Simulation summary

With r²SCAN ΔSCF on r²SCAN+rVV10 geometries, we obtain for an N atom (in C4H12NO3Si; bonded to 2 C and Si; accepting an H bond from O) of the adsorbed product of the step O-SiMe2(NMe2)* + O3 → O-SiMe2(NMeCH2-OOOH)* (earlier: SiMe2(NMe2)2 binds at O-H and loses NMe2 as HNMe2) on (101) face of alpha-cristobalite SiO2 carrying 4.9 hydroxyls per square nanometre as single silanols (coverage 0.61 per nm²) (remark: not checked against measurements; the product may have lower forms) a core-level N 1s binding-energy shift (relative to N bonded to 2 C and Si in gaseous SiMe2(NMe2)2) of 1.09 eV, an initial-state part of the N 1s shift (relative to N bonded to 2 C and Si in gaseous SiMe2(NMe2)2) of 1.84 eV and a final-state (screening) part of the N 1s shift (relative to N bonded to 2 C and Si in gaseous SiMe2(NMe2)2) of -0.75 eV.